When neutral In on the Al site (In_Al) in AlIn3NSb3 (R3m) ((0001) biaxial strain ε = +1.2% (indexed on the ordered crystal's axes), 32 atoms per cell) is calculated with GGA-PBEsol, the maximum host-atom displacement is 0.272 Å.
When the neutral O vacancy (V_O) (site 2 of 4) in SnSiO4 (P2_1) (24 atoms/cell) is calculated with GGA-PBEsol, the maximum host-atom displacement is 0.581 Å.
We ran GGA-PBEsol on a neutral Cu interstitial (Cu_i) in Si (silicon) (R-3m) (biaxially strained by -2% in the (111) plane, cell of 32 atoms) and found that its maximum host-atom displacement is 0.110 Å.
We ran GGA-PBE on a neutral N self-interstitial (N_i) in Ge5SiN8 (I-4) (28 atoms/cell) and found that its maximum host-atom displacement is 0.456 Å.
We ran GGA-PBEsol on a neutral H interstitial (H_i) in B1 vanadium carbide (32 atoms/cell) and found that its maximum host-atom displacement is 0.151 Å.
We ran GGA-PBE on a neutral Li interstitial in wurtzite AlN (P63mc) (36-atom cell) and found that its maximum host-atom displacement is 0.127 Å.
When the neutral O vacancy (V_O) (site 1 of 2) in ScGe2NbO8 (I-4) (24 atoms/cell) is calculated with GGA-PBEsol, the maximum host-atom displacement is 0.289 Å.
We ran GGA-PBEsol on a neutral Ta self-interstitial (Ta_i) in Li5TaO5 (C2/m) (33 atoms/cell) and found that its maximum host-atom displacement is 2.668 Å.
When a neutral H interstitial (H_i) in Na5Cl4Br (R-3m) (30 atoms/cell) is calculated with GGA-PBEsol, the maximum host-atom displacement is 0.128 Å.
We ran GGA-PBEsol on a neutral Li interstitial in NaMnP (P4/nmm) (24-atom cell) and found that its maximum host-atom displacement is 1.602 Å.
When a neutral Cs self-interstitial (Cs_i) in Cs2GeCl6 (cesium hexachlorogermanate) (Fm-3m) (36 atoms/cell) is calculated with GGA-PBEsol, the maximum host-atom displacement is 0.186 Å.
When a neutral W self-interstitial (W_i) in ReO3-type tungsten trioxide (32 atoms/cell) is calculated with GGA-PBEsol, the maximum host-atom displacement is 0.134 Å.